Simulation summary

r2SCAN meta-GGA gives Ag5BiF8 in I-4m2 (remark: signs depend on the cell's orientation) a nonlinear optical coefficient d31 of -1.89 pm/V.
r2SCAN meta-GGA predicts that SrBiO2(NO3) in Cm (remark: signs depend on the cell's orientation) has a nonlinear optical coefficient d11 of -3.85 pm/V, a nonlinear optical coefficient d32 of 2.43 pm/V, a nonlinear optical coefficient d12 of -2.38 pm/V, a nonlinear optical coefficient d33 of 0.56 pm/V, a nonlinear optical coefficient d31 of 0.32 pm/V and a nonlinear optical coefficient d13 of 0.25 pm/V.
r2SCAN meta-GGA predicts that BaLaZnNbO6 in P1 (remark: signs depend on the cell's orientation) has a nonlinear optical coefficient d16 of 1.32 pm/V, a nonlinear optical coefficient d13 of 0.31 pm/V, a nonlinear optical coefficient d32 of 0.15 pm/V and a nonlinear optical coefficient d14 of -0.05 pm/V.
r2SCAN meta-GGA predicts that Sr2ScGaO5 in Ima2 (remark: signs depend on the cell's orientation) has a nonlinear optical coefficient d31 of -1.25 pm/V, a nonlinear optical coefficient d33 of 0.73 pm/V and a nonlinear optical coefficient d32 of -0.70 pm/V.
r2SCAN meta-GGA predicts that BaSc2F8 in C2 (remark: signs depend on the cell's orientation) has a nonlinear optical coefficient d22 of 0.63 pm/V, a nonlinear optical coefficient d23 of -0.37 pm/V, a nonlinear optical coefficient d14 of 0.31 pm/V and a nonlinear optical coefficient d16 of -0.10 pm/V.
r2SCAN meta-GGA predicts that NaTlF4 in P3_121 (remark: signs depend on the cell's orientation) has a nonlinear optical coefficient d11 of -0.03 pm/V.
r2SCAN meta-GGA gives Sn3PS4F3 in R3 (remark: signs depend on the cell's orientation) a nonlinear optical coefficient d31 of 10.8 pm/V, a nonlinear optical coefficient d33 of -8.38 pm/V, a nonlinear optical coefficient d11 of -0.85 pm/V and a nonlinear optical coefficient d22 of -0.53 pm/V.
r2SCAN meta-GGA gives In2Te2Se in Cc (remark: signs depend on the cell's orientation) a nonlinear optical coefficient d33 of 145 pm/V, a nonlinear optical coefficient d12 of 68.2 pm/V, a nonlinear optical coefficient d11 of -46.0 pm/V, a nonlinear optical coefficient d31 of -36.9 pm/V, a nonlinear optical coefficient d32 of -35.8 pm/V and a nonlinear optical coefficient d13 of -8.70 pm/V.
r2SCAN meta-GGA gives ZnIn2Te4 in P-42m (remark: signs depend on the cell's orientation) a nonlinear optical coefficient d14 of 100 pm/V.
r2SCAN meta-GGA gives tetragonal Ba2MgSi2O7 (remark: signs depend on the cell's orientation) a nonlinear optical coefficient d14 of -0.16 pm/V.
r2SCAN meta-GGA predicts that SiSeS in Ima2 (remark: signs depend on the cell's orientation) has a nonlinear optical coefficient d32 of 1.05 pm/V, a nonlinear optical coefficient d33 of -0.55 pm/V and a nonlinear optical coefficient d31 of -0.33 pm/V.
r2SCAN meta-GGA gives Tl2HgSnSe4 in I-42m (remark: signs depend on the cell's orientation) a nonlinear optical coefficient d14 of -20.6 pm/V.
r2SCAN meta-GGA gives ZrTi2O6 in P1 (remark: signs depend on the cell's orientation) a nonlinear optical coefficient d14 of -1.14 pm/V, a nonlinear optical coefficient d33 of 0.41 pm/V, a nonlinear optical coefficient d22 of 0.31 pm/V, a nonlinear optical coefficient d12 of 0.24 pm/V, a nonlinear optical coefficient d16 of 0.20 pm/V and a nonlinear optical coefficient d31 of 0.18 pm/V.
r2SCAN meta-GGA gives AgCuGa2O4 in P-6m2 (remark: signs depend on the cell's orientation) a nonlinear optical coefficient d22 of 2.60 pm/V.
r2SCAN meta-GGA gives BaSrAuSb in F-43m (remark: signs depend on the cell's orientation) a nonlinear optical coefficient d14 of -63.4 pm/V.
r2SCAN meta-GGA predicts that Na4SnSe4 in P-421c (remark: signs depend on the cell's orientation) has a nonlinear optical coefficient d14 of 11.2 pm/V.